First-principles data

r2SCAN meta-GGA gives a (10-10)-oriented surface of CoPtF6 in R-3 (thickness t = 4.3 Å) a total magnetic moment per atom of 0.54 μ_B/atom. HSE06 hybrid DFT gives Y8Sn5Bi in I-4 an average DOS within approximately ±0.4 eV of the Fermi level of 0.604 states/eV per atom. HSE06 hybrid DFT gives a (110)-oriented surface of Mg2NiAg in P4/mmm (thickness t = 15.2 Å) an average DOS within approximately ±0.2 eV of the Fermi level of 0.386 states/eV per atom. r2SCAN meta-GGA predicts that neutral Li at an interstitial site (Li_i) in MgCuSb in Cmc21 (simulation box of 24 atoms) has a greatest distance moved by any host atom of 0.232 Å. r2SCAN meta-GGA gives a (110)-oriented surface of TiRhAs in F-43m (thickness t = 8.2 Å) a mean nearest-neighbour (NN) spacing of 2.460 Å, a film thickness measured between the outermost atomic centers of 6.412 Å and a minimum atomic pair distance r_min of 2.408 Å. DFT-LDA predicts that ScRu2Ga2 in P4/mbm has an average DOS within approximately ±0.4 eV of the Fermi level of 0.422 states/eV per atom. DFT (PBEsol) predicts that a neutral La vacancy in LaRu2GeN in Cmcm (30-atom cell, from the pure elements) has a ΔE_f of 4.65 eV. LAK gives a (110)-oriented surface of AgTeI in C2/m (thickness t = 11.7 Å) (remark: doubtful: it includes the strain energy of another functional's geometry) a surface energy per unit area of 0.29 J m-2. DFT-LDA predicts that CaAlSi in I41md has an average DOS within approximately ±0.2 eV of the Fermi level of 0.358 states/eV per atom. HSE06 hybrid DFT predicts that α-rhombohedral B has a calculated widest band gap in the vicinity of the Fermi level of 2.031 eV and a calculated gap between the highest occupied and lowest unoccupied levels of 2.031 eV. Experimentally, B (phase not stated) has a band gap of 1.55 eV (298 K). DFT-LDA predicts that a thin (111)-oriented layer of MoO2 (ca. 8 Å thick, outermost oxygen exchanged for sulfur) has an electron work function of 5.70 eV. r2SCAN+D4 gives a (100)-oriented surface of Ba4SbBiO in I4mm (thickness t = 7.8 Å) a surface energy per unit area of 0.70 J m-2. r2SCAN meta-GGA predicts that Fe on the Ti site (Fe_Ti) in TiCu2Al in Fm-3m (1/8 substitution) has a length of lattice vector a of 5.967 Å, an average of the 8 shortest interatomic distances from the doping site of 2.531 Å and a relative change in mean atomic volume of -0.695 %. TM gives the (100) surface of CaIrNiP2 in I-4m2 (3.9 Å film) (remark: doubtful: it includes the strain energy of another functional's geometry) a surface energy per unit area of 1.33 J m-2. HSE06 hybrid DFT predicts that La3YBiSb3 in Amm2 (remark: doubtful: it includes the strain energy of another functional's geometry) has an alloy formation enthalpy from the Cmmm parent compounds La3YSb4 and La3YBi4 of 0.097 meV/atom. DFT (PBEsol) gives a (100)-oriented surface of Ti5AlSn2 in I4/mcm (thickness t = 10.5 Å) a surface energy per unit area of 1.91 J m-2.